Simulation summary

Formula; Space group; System; Theory; Result
Ga4AlSb5; Cm; neutral Sb on the Ga site (SbGa) (site 3 of 4), 30-atom host supercell; PBE; "average outward movement of the atoms coordinating the defect site 0.251 Å; maximum host-atom displacement 0.274 Å"
Eu4ClF7; P-43m; -; SevenNet-l3i5 (machine-learned potential); formation energy -3.60 eV atom⁻¹